Computed values

MACE-MPA-0 (machine-learned potential) gives InAl4As4Sb [#44] (remark: without LO-TO splitting) a top zone-centre optical mode of 336 1/cm.
MACE-MPA-0 (machine-learned potential) gives LiAlPtSn [#216] a formation enthalpy of -0.52 eV atom⁻¹.
MACE-MPA-0 (machine-learned potential) gives Ti2V3MoN6 [#156] (under an applied pressure of 10 GPa) an atomic volume of 8.9 Å^3/atom.
PBE+D3(BJ) predicts that carobbiite (potassium fluoride) (+2% [001] uniaxial strain) (remark: doubtful) has an orientationally averaged effective hole mass (harmonic average) of 2.795 m₀.
DFT (PBEsol) predicts that MnSe [Cmc21] (-1% uniaxial strain along [010]) has a net spin moment of 0.00 μB/atom.
GFN1-xTB (tight binding) predicts that In3P2As [I-4m2] has an atomic volume of 27.0 Å^3/atom.
DFT (PBE) predicts that a 2D form of WMoS4 (strained -1.5% along both in-plane axes) has an average nearest-neighbor distance ⟨d_NN⟩ of 2.405 Å, a thickness d from the bottommost to the topmost atom of 3.167 Å, a distance from tungsten to the closest atom in its first coordination shell of 2.403 Å and a d_max from W to its first coordination shell of 2.408 Å.
HSE03 predicts that HfZr2TiO8 [P-4m2] has a calculated band gap E_g of 3.47 eV.
DFT-LDA gives Pd4GeSn [#187] (under an applied pressure of 7.5 GPa) a calculated band gap E_g of 0.00 eV.
PET-OMAD-S (machine-learned potential) predicts that LiPd7 [Fm-3m] has a G_H of 51.11 GPa, a Young's modulus E in the Hill approximation of 139.5 GPa, a C11 of 206.3 GPa, a C12 of 153.8 GPa, a C44 of 79.62 GPa and a ν_H of 0.364.
PET-OMat-S (machine-learned potential) predicts that La5Pb3Cl [#193] has a formation enthalpy of -0.96 eV atom⁻¹.
EAM (force field) predicts that NiFe [#166] has an energy difference ΔE with respect to the P4mm phase of -10.30 meV/atom.
DFT (PBE) predicts that CdZn5SeTe5 [#156] (remark: doubtful: it includes the strain energy of another functional's geometry) has a formation enthalpy of -0.36 eV atom⁻¹.
r2SCAN meta-GGA predicts that Mn2CoNi [#47] has a net spin moment of 0.32 μB/atom.
PET-OMat-S (machine-learned potential) predicts that SrAu5 [#191] (+1.5% [0001] uniaxial strain) has an E_strain of 0.783 meV/atom and an axial stress under uniaxial loading (tensile positive) of 0.798 GPa.
DFT-LDA gives Cd8S7Se [#156] an electron effective mass m* of 0.09 m₀.
DFT (PBE) predicts that Cd3Zn5S5Se3 [#8] (-0.8% [010] uniaxial strain) has an electron effective mass m* of 0.12 m₀.
DFT (PBE) gives HfTiGe2O8 [#119] (at the lattice parameters of HfSnGe2O8) a calculated lowest direct band-gap energy E_dir of 2.673 eV.
PBE0 gives ScAu2FeO4 [C2/m] (-0.5% biaxial strain in the (001) plane) a calculated band gap E_g of 2.06 eV.
HSE06@PBE predicts that MgCd2ZnO4 [#6] (+3% [001] uniaxial strain) has a calculated lowest direct band-gap energy E_dir of 2.024 eV.
r2SCAN meta-GGA predicts that MoRe3S4Te4 [#160] has a near-Fermi-level density of states (DOS, window half-width ≈ 0.4 eV) of 0.252 states/eV per atom.
DFT (PBEsol) predicts that SnGe3 [#156] (-1.2% [0001] uniaxial strain) has a calculated band gap E_g of 0.00 eV.
revPBE+D3(BJ) gives Ga2TeSe [#187] (-3% [1-100] uniaxial strain) an atomic volume of 26.1 Å^3/atom.
PET-OMat-S (machine-learned potential) gives Pd3AuCu4 [Pmm2] (-3% uniaxial strain along [001], other dimensions held) an E_strain of 10.39 meV/atom and an axial stress under uniaxial loading (tensile positive) of -8.406 GPa.